{"compound": "YNiSi", "space_group": "I41md", "method": "DFT-LDA", "density of states within about 0.4 eV of the Fermi level [states/eV per atom]": 0.727}